DFT results

## interstitial O2 molecule in amorphous In-Ga-Zn oxide (In:Ga:Zn = 2:1:2), located by a void, where at net charge 0 it sits as triplet molecular O2, one O free of metal bonds and the other forming a 2.32 Å Zn–O bond, electron chemical potential at the CBM, gaseous O2 as reference state
DD-PBE0 results
remark: a learned potential made the glass; not checked against measurements, and a related check on crystals missed; without dispersion; one site in one model; includes a lasting rearrangement of the glass
charged-state formation energy (q = -1): 0.37 eV

## Cu adatom on free-standing monolayer InSe
r2SCAN+rVV10 results
remark: the same atoms are lower as another defect; such values missed their lab check
E(+1/0) - E_VBM: 1.58 eV
E_CBM - E(+1/0): 0.49 eV
ε(+1/0) − E_vac: -4.69 eV
E(0/-1) - E_VBM: 1.77 eV
E_CBM - E(0/-1): 0.30 eV
ε(0/-1) − E_vac: -4.50 eV

## unimolecular decomposition of the free SiF2(NH2)2 cation to F + SiF(NH2)2⁺
ωB97M-V//ωB97X-D3(BJ) results
remark: not checked against measurements
dissociation energy at 0 K: 3.58 eV

## isolated Mo adatom on Ru(0001) with 25% Pb in the top layer
transition-state theory on r2SCAN+rVV10 with PBEsol's prefactor results
remark: not checked against measurements; the adatom is metastable, as it's lower once it enters or rearranges the surface; the program warned about an electronic state; the slab's magnetism may be an artefact; the added element's arrangement is assumed
per-path rate constant for hopping in the lowest-barrier direction at 25 °C: 2.9e-15 s⁻¹
per-path rate constant for hopping in the lowest-barrier direction at 100 °C: 8.2e-10 s⁻¹
per-path rate constant for hopping in the lowest-barrier direction at 250 °C: 0.0013 s⁻¹
per-path rate constant for hopping in the lowest-barrier direction at 400 °C: 3.8 s⁻¹

## TiSi2 [Cmcm], Ti_i defect
DFT (r2SCAN) results
remark: not checked against measurements; its lowest form is Ti on Si's site plus Si interstitial; a lower path may exist; uses lower magnetic states in which it wasn't relaxed
activation volume for migration along the a axis: 3.7 Å3
ν_0 (Vineyard), a-axis hop: 19 THz
magnitude of the imaginary frequency at the saddle point for migration along a: 4.4 THz

## gas-phase reaction VO(OiPr)3 + H2O → VO(OH)(OiPr)2 + iPrOH
transition-state theory on ωB97M(2)//PBE0-D3(BJ) results
remark: not checked against measurements; the barrier from the reactants' complex may be much higher
log10(k′/s⁻¹), with k′ the pseudo-first-order rate constant at 100 Pa co-reactant and 200 °C: -2.0
log10(k′/s⁻¹), with k′ the pseudo-first-order rate constant at 100 Pa co-reactant and 300 °C: -1.2
log10(k′/s⁻¹), with k′ the pseudo-first-order rate constant at 100 Pa co-reactant and 400 °C: -0.6

## amorphous phase of In-Ga-Zn-O with 1:3:2 cation stoichiometry, O atom (bonded to 3 Ga; 2.90 Å from the defect) at interstitial H (charge -1; as H on metal; nearest metals Zn at 1.7 Å, Zn at 1.7 Å, Ga at 2.8 Å, Ga at 3.0 Å and Ga at 3.4 Å)
DFT (r2SCAN) results
remark: not checked against measurements; a learned potential made the glass; usually not the lowest form at this charge; without the cell's charged background, about 0.2 eV higher per unit of positive charge; with the core hole its sign may differ
initial-state O 1s core-level binding energy shift relative to the O average in the defect-free film: 0.08 eV
defect-induced initial-state shift in the O 1s binding energy of the same atom: -0.15 eV

## (0001) surface of β-Si3N4 covered by 6.0 NH2 and 6.0 NH per nm², reaction N-Hf(NH2)(NMe2)2* + NH3 → N-Hf(NH2)2(NMe2)* + HNMe2 (co-reactant's ligand exchange; following N-H* + Hf(NMe2)4 → N-Hf(NMe2)3* + HNMe2 and then N-Hf(NMe2)3* + NH3 → N-Hf(NH2)(NMe2)2* + HNMe2; the grafted Hf is bonded to one NH and one NH2 of the surface), cell cross-section 1.50 nm² parallel to the surface
transition-state theory on ωB97M-V//r2SCAN+rVV10 results
remark: r2SCAN+rVV10 missed its lab check on barriers; the products lie above the transition state
log10(rate/s⁻¹) per free site from the gas at 1 Torr, 100 °C: -2.1
log10(rate/s⁻¹) per free site from the gas at 1 Torr, 200 °C: -1.2
log10(rate/s⁻¹) per free site from the gas at 1 Torr, 300 °C: -0.6
log10(rate/s⁻¹) per free site from the gas at 1 Torr, 400 °C: -0.1
log10 of the rate coefficient in s⁻¹ for crossing the barrier out of the adsorbed state at 100 °C: 2.4
log10 of the rate coefficient in s⁻¹ for crossing the barrier out of the adsorbed state at 200 °C: 4.7

## clean Cu(111), RuO4 adsorbed, 0.88 nm² supercell, gas pressure 10 Pa
transition-state theory on rev-vdW-DF2//r2SCAN+rVV10 results
remark: this method missed its lab check on desorption
log10(equilibrium coverage) of the molecularly adsorbed species at 250 °C, as a fraction of sites and with reactions neglected: 0.0

## aqueous acid attack by H3O⁺ on cluster-modeled SiO2 (Si(OH)2F-OSiH3) with hydrolytic Si-O bond rupture, with 2 extra explicit water molecules and 1 M etchant, via an associative route
DLPNO-CCSD(T)/CBS//B3LYP-D4 plus ωB97M-V/SMD solvation results
remark: this method missed its lab check; probably too high, as the hydronium must stay beside the bond
Gibbs free energy of the reactant complex relative to the separated reactants at 25 °C: 26.8 kJ mol⁻¹
ΔG‡(TS1) vs. separated reactants (Si–O formation + H transfer, 25 °C): 83.1 kJ mol⁻¹
free energy of intermediate 1 (adduct) at 25 °C with respect to the separated reactants: 81.9 kJ mol⁻¹
Gibbs free energy of the second intermediate (adduct) relative to the separated reactants at 25 °C: 81.7 kJ mol⁻¹
ΔG‡ for Si-O bond cleavage via TS3 measured from the separated reactants at 25 °C: 81.0 kJ mol⁻¹
relative free energy of the product complex (PC) at 25 °C, with the sum of the isolated reactants set to zero: 49.8 kJ mol⁻¹

## elementary step Al(CH3)Cl* + * → Al(CH3)* + Cl* on Al3Ta(110) with Al termination
harmonic transition-state theory on r2SCAN+rVV10//rev-vdW-DF2 results
remark: the same calculation in rev-vdW-DF2 missed its lab check on barriers
decadic logarithm of the forward rate coefficient in s⁻¹ at 200 °C: 7.8
decadic logarithm of the forward rate coefficient in s⁻¹ at 300 °C: 8.9
decadic logarithm of the forward rate coefficient in s⁻¹ at 400 °C: 9.7
log10 k_b (s⁻¹ per site, unit coverages) at 300 °C: 13.1

## gas-phase silylation CoCp2 + SiH4 → Co(SiH3)Cp + CpH
ωB97X-D3(BJ) results
r(Co–Si) for the bond formed in the first product: 2.38 angstrom
Mayer bond index for the Co-Si bond formed in the first product: 0.96
Hirshfeld atomic charge of cobalt in product 1: 0.26 e
newly formed H–C bond distance in product 2: 1.11 angstrom
BO_Mayer(H–C) of the new bond in product 2: 0.92

## low-density amorphous InGaZnO4 (4.75 g/cm³), O atom (bonded to 2 Ga and 1 Zn; 2.76 Å from the defect) at an O vacancy holding one H (charge -1; as H on metal; the missing O was bonded to 2 In and 1 Ga; nearest metals Ga at 1.7 Å, In at 1.9 Å, Ga at 3.3 Å, Zn at 3.6 Å and In at 3.7 Å)
DFT (r2SCAN) results
remark: not checked against measurements; a learned potential made the glass; it may ionize in a larger cell; metals trap two of the electrons, and in HSE06 such forms are almost never as stable as charge +1; without the cell's charged background, about 0.2 eV higher per unit of positive charge; with the core hole its sign may differ
initial-state O 1s core-level binding energy shift relative to the O average in the defect-free film: 0.00 eV
defect-induced initial-state shift in the O 1s binding energy of the same atom: -0.22 eV

## wurtzite GaN with Mg on 12.5% of the cation sites and Ti on 12.5% of the cation sites, stress-free, one quasi-random Ga36Mg6Ti6N48 cell
DFT (r2SCAN) results
remark: the same calculation in r2SCAN+rVV10 missed its lab check
basal-plane high-frequency permittivity ε_∞,11, 3 ∥ c: 5.68
electronic contribution-only relative permittivity ε_∞,33, 3 ∥ c: 5.94

## gas-phase reaction Sn(thd)2 → Sn(thd) + thd, thd: 2,2,6,6-tetramethyl-3,5-heptanedionato
a collision-limit estimate on r2SCAN-D4//PBE0-D3(BJ) results
remark: not checked against measurements
common logarithm of an upper bound on the high-pressure-limit rate constant in s⁻¹ at 200 °C: -17.9
common logarithm of an upper bound on the high-pressure-limit rate constant in s⁻¹ at 300 °C: -11.0
common logarithm of an upper bound on the high-pressure-limit rate constant in s⁻¹ at 400 °C: -6.1

## (101) surface of α-cristobalite SiO2 with a single-silanol density of 4.9 nm⁻², C atom (bonded to 3 C and Y; one of 3 alike) of intact adsorbed Y(MeCp)3, adsorbed at a surface density of 0.61 × 10¹⁴ per cm²
PBEsol ΔSCF on r2SCAN+rVV10 geometries results
remark: its lab check passed, but had no case like this
binding energy E_b of the carbon 1s level with respect to the vacuum level of the surface without adsorbates (calibrated to one measured line): 289.35 eV

## amorphous HfO2 with 6.7 OH per nm², reaction O-HfCl3* + H2O → O-HfCl2(OH)* + HCl (co-reactant's ligand exchange; following O-H* + HfCl4 → O-HfCl3* + HCl; the grafted Hf is bonded to one O and one OH of the surface), 1.19 nm² cell
transition-state theory on rev-vdW-DF2//r2SCAN+rVV10 results
remark: r2SCAN+rVV10 missed its lab check on barriers; one patch of a glass that a learned potential made; the barrier may be largely the molecule's release from another site; the products lie above the transition state
log10(rate/s⁻¹) per free site from the gas at 1 Torr, 100 °C: 1.1
log10(rate/s⁻¹) per free site from the gas at 1 Torr, 200 °C: 1.3
log10(rate/s⁻¹) per free site from the gas at 1 Torr, 300 °C: 1.5
log10(rate/s⁻¹) per free site from the gas at 1 Torr, 400 °C: 1.6
log10 of the rate coefficient in s⁻¹ for crossing the barrier out of the adsorbed state at 100 °C: 1.8
log10 of the rate coefficient in s⁻¹ for crossing the barrier out of the adsorbed state at 200 °C: 4.0

## bond scission of adsorbed SiHCl2 that gives SiCl2* and H* on rhodium (111)
rev-vdW-DF2 results
remark: not checked against measurements
reaction energy with each species adsorbed separately: -0.78 eV

## parallel two-layer stack of PtSe2 on SnS2 during interlayer slip from the AbC AbC state to the AbC BcA state, registry given bottom first, anions in caps, strained to a shared lattice constant a
r2SCAN+rVV10 results
remark: not checked against measurements
lattice const.: 3.671 angstrom
biaxial strain Δa/a_0 of the SnS2 sheet: 0.45 %
biaxial strain Δa/a_0 of the PtSe2 sheet: -0.43 %
change in the electrostatic potential rise from the vacuum below to the vacuum above: 81.5 mV
2D ferroelectric polarization (half the magnitude of the out-of-plane dipole change per area on switching): 0.361 pC/m
interlayer binding energy (in AbC BcA stacking): 17.52 meV/Å²

## amorphous phase of In-Ga-Zn-O with 5:1:6 cation stoichiometry, Zn atom (bonded to 4 O at 1.91 to 2.09 Å), pristine structure from quench run 4
HSE06 on r2SCAN geometries results
remark: such values missed their lab check; a learned potential made the glass
zinc-67 quadrupolar coupling C_Q: 22.0 MHz

## gas-phase dissociative electron attachment e⁻ + CuCl(py) → Cu(py)⁻ (as loosely held pieces) + Cl, py: pyridine
ωB97M-V//ωB97X-D3(BJ) results
remark: not checked against measurements
minimum energy thermochemically required for the reaction at 0 K: 4.20 eV

## H-passivated Si(001)-(2×1), reaction Ge2H6(g) + H* → GeH3* + GeH4(g) (exchange with a surface group; the molecule's Ge atom gives one of its own H atoms to the leaving group, and takes the surface's) at a surface Si atom, cell cross-section 2.36 nm² parallel to the surface
transition-state theory on rev-vdW-DF2//r2SCAN+rVV10 results
remark: not checked against measurements; a lower path may exist
log10(rate/s⁻¹) per free site from the gas at 1 Torr, 400 °C: -7.5
log10(rate/s⁻¹) per free site from the gas at 1 Torr, 600 °C: -5.1
log10(rate/s⁻¹) per free site from the gas at 1 Torr, 800 °C: -3.5
log10(rate/s⁻¹) per free site from the gas at 1 Torr, 1000 °C: -2.4
log10 of the rate coefficient in s⁻¹ for crossing the barrier out of the adsorbed state at 400 °C: 1.3
log10 of the rate coefficient in s⁻¹ for crossing the barrier out of the adsorbed state at 600 °C: 4.1

## N on O's site in amorphous In-Ga oxide (In:Ga = 1:1), at an O site originally bonded to Ga at 1.82 Å, In at 2.03 Å, Ga at 2.11 Å
DD-PBE0 results
remark: a learned potential made the glass; not checked against measurements, and a related check on crystals missed; a single hole may be bound too weakly; one site in one model; includes a lasting rearrangement of the glass
E_CBM - E(+1/0): 0.95 eV
E_CBM - E(0/-1): 1.37 eV
E(+1/0) - E_VBM: 2.76 eV
E(0/-1) - E_VBM: 2.34 eV

## hydroxylated wurtzite ZnO(0001) surface with a bridging OH density of 5.6 nm⁻², reaction O-GaMe2* + H2O → O-GaMe(OH)* + CH4 (co-reactant's ligand exchange; following O-H* + GaMe3 → O-GaMe2* + CH4; the grafted Ga is bonded to one O and one OH of the surface), cell cross-section 1.08 nm² parallel to the surface
transition-state theory on RPBE//r2SCAN+rVV10 results
remark: r2SCAN+rVV10 missed its lab check on barriers; the barrier may be largely the molecule's release from another site; the polar slab has an unscreened field
log10(rate/s⁻¹) per free site from the gas at 1 Torr, 200 °C: -4.3
log10(rate/s⁻¹) per free site from the gas at 1 Torr, 300 °C: -3.3
log10(rate/s⁻¹) per free site from the gas at 1 Torr, 400 °C: -2.6
log10 of the rate coefficient in s⁻¹ for crossing the barrier out of the adsorbed state at 100 °C: -2.4
log10 of the rate coefficient in s⁻¹ for crossing the barrier out of the adsorbed state at 200 °C: 0.9
log10 of the rate coefficient in s⁻¹ for crossing the barrier out of the adsorbed state at 300 °C: 3.0